{"formula": "As2Ba4Br", "sg": "I-42d", "xc": "r2SCAN+rVV10", "weight gain in the first step of magnesium uptake [%]": 3.1}
{"formula": "BOSc2", "sg": "P-3m1", "xc": "r2SCAN", "weight gain in the first step of magnesium uptake [%]": 7.4}